Simulation summary

1. La3Ni10H17 (space group P-31m): DFT (r2SCAN) density 6.44 g/cc, signed distance to the hull of all other phases (positive above) 53 meV per atom, crystal binding energy relative to isolated atoms 3.62 eV/atom, total DOS at the Fermi energy 0.25 per eV per atom
2. Cs2TiO3 (space group Cmcm): hybrid DFT (HSE06) theoretical bandgap 5.1 eV
3. RbHg2 (space group Imma): DFT (r2SCAN) density 7.75 g/cc, crystal binding energy relative to isolated atoms 0.85 eV/atom, total DOS at the Fermi energy 0.54 per eV per atom; vs experimental value: density 8.06 g/cm³ (KHg2 type)
4. Mn2FeRhPt2 (space group P4/nmm): DFT (r2SCAN) (remark: the magnetic order is undecided) total magnetic moment per atom 0.0 Bohr magnetons per atom
5. Na5Sm2NbO8 (space group C2/m): hybrid DFT (HSE06) (remark: 4f levels left out) theoretical bandgap 5.3 eV
6. VRh$_{3}$Ge$_{4}$ (space group Pm): DFT (r2SCAN) ΔE$_{f}$ -0.4 eV/atom
7. V$_{2}$MoO$_{8}$ (space group P1): hybrid DFT (HSE06) theoretical bandgap 3.9 eV
8. KAsO$_{3}$ (space group Pbcn): G0W0 with the Bethe-Salpeter equation (from r2SCAN) theoretical G0W0+BSE optical gap 5.44 eV, lowest direct excitonic transition energy from G₀W₀ and the Bethe–Salpeter equation 5.44 eV, theoretical binding energy of the exciton associated with the optical gap 1.38 eV